Calculations on cobalt phosphosulfide (CoPS) (Pca2_1, orthorhombic) with HSE06 (remark: doubtful) yield a direction-averaged hole mass mh (harmonic mean) of 0.371 m0. Calculations on a two-dimensional crystal of Ga2 Mg2 S2 Se3 (P-3m1, trigonal) (2 monolayers) with r2SCAN+D3(BJ) yield a direction-averaged hole mass mh (harmonic mean) of 0.401 m0. With r2SCAN, we obtain for PbBrI (P-62m) a direction-averaged hole mass mh (harmonic mean) of 0.755 m0. Calculations on Ca2MgPAs (Cmc21) with PBEsol yield a direction-averaged hole mass mh (harmonic mean) of 1.567 m0, a VRH shear modulus G of 31.90 GPa, a VRH-averaged elastic modulus E of 78.92 GPa, a Voigt-Reuss-Hill Poisson ratio ν_VRH of 0.237, a polycrystalline longitudinal sound velocity of 5.632 km/s and an isotropic aggregate VS of 3.307 km/s. With EV93, we obtain for Al1 Ir1 Li1 Ta1 (F-43m, cubic) a direction-averaged hole mass mh (harmonic mean) of 0.314 m0. Calculations on a two-dimensional crystal of Cl3 Li1 Zn1 (Cmc2_1, orthorhombic) (1-layer) with rVV10 (remark: doubtful) yield a direction-averaged hole mass mh (harmonic mean) of 1.150 m0. With LDA, we obtain for a two-dimensional crystal of molybdenum ditelluride (MoTe2) (P-6m2, hexagonal) (1-layer) a direction-averaged hole mass mh (harmonic mean) of 0.700 m0. With LDA, we obtain for CoTeI (P21/m) (remark: doubtful: the gap is so narrow that the bands may be inverted) a direction-averaged hole mass mh (harmonic mean) of 1.193 m0. Calculations on ZnCd5B2P2O14 (P1) with r2SCAN (remark: doubtful) yield a direction-averaged hole mass mh (harmonic mean) of 3.294 m0. With r2SCAN+D3(BJ), we obtain for a two-dimensional crystal of ordered GaTe0.5S0.5 (C2/m, monoclinic) (2 monolayers) a direction-averaged hole mass mh (harmonic mean) of 2.394 m0. With r2SCAN+rVV10, we obtain for Cd1 Pb3 S1 Se3 (Imm2, orthorhombic) a direction-averaged hole mass mh (harmonic mean) of 0.234 m0. Calculations on NaAg2TlSe2 (P-3m1) with r2SCAN (remark: doubtful: the gap is so narrow that the bands may be inverted) yield a direction-averaged hole mass mh (harmonic mean) of 0.626 m0. With mBEEF, we obtain for Ba2 Mg3 O6 Sr1 (C2, monoclinic) (remark: doubtful) a direction-averaged hole mass mh (harmonic mean) of 3.508 m0. Calculations on O5 Sb1 Ta1 (Pmc2_1, orthorhombic) with PBEsol yield a direction-averaged hole mass mh (harmonic mean) of 2.000 m0, a VRH shear modulus G of 68.47 GPa, a VRH-averaged elastic modulus E of 181.8 GPa, a max. Γ phonon freq. (computed cell) of 984.3 cm^-1, a Voigt-Reuss-Hill Poisson ratio ν_VRH of 0.328 and a polycrystalline longitudinal sound velocity of 6.366 km/s. With rVV10, we obtain for a two-dimensional crystal of Cl1 H1 O1 Th1 (R-3m, rhombohedral) (1-layer) (remark: doubtful) a direction-averaged hole mass mh (harmonic mean) of 1.808 m0. Calculations on Cd2 Hg1 S2 Te1 (I-4m2, tetragonal) with r2SCAN+D4 yield a direction-averaged hole mass mh (harmonic mean) of 0.185 m0. With r2SCAN, we obtain for Ge2 K2 Pb1 Se4 (C2/m, monoclinic) (remark: doubtful) a direction-averaged hole mass mh (harmonic mean) of 0.529 m0. With r2SCAN+rVV10, we obtain for Lu3TeSe2H3 (R32) a direction-averaged hole mass mh (harmonic mean) of 0.200 m0. Calculations on Cd2 Hg3 S5 Te1 Zn1 (P1, triclinic) with r2SCAN yield a direction-averaged hole mass mh (harmonic mean) of 0.200 m0 and an E_mix (ref. Cd2Zn4S5Te and Cd2Hg4S5Te, both P3) of -1.240 meV per atom. With OFR2, we obtain for Al1 La1 S3 (R-3c, rhombohedral) a direction-averaged hole mass mh (harmonic mean) of 0.492 m0. Calculations on Hg1 Li2 Se4 Si1 (I-42m, tetragonal) with r2SCAN yield a direction-averaged hole mass mh (harmonic mean) of 1.314 m0. With PBEsol, we obtain for ordered CsMg0.5Zn0.5TlF4 (Amm2, orthorhombic) a direction-averaged hole mass mh (harmonic mean) of 1.373 m0 and an E_mix (ref. CsMgTlF4 and CsZnTlF4, both I4mm) of 1.257 meV per atom. With r2SCAN, we obtain for SrCaU2O8 (P2/m) (remark: doubtful) a direction-averaged hole mass mh (harmonic mean) of 2.205 m0. With HSE06, we obtain for ordered Mg0.5Zn0.5Si0.5Ge0.5P2 (I-4, tetragonal) a direction-averaged hole mass mh (harmonic mean) of 0.339 m0 and an E_mix (ref. MgZnSi2P4 and MgZnGe2P4, both I-4) of 1.773 meV per atom.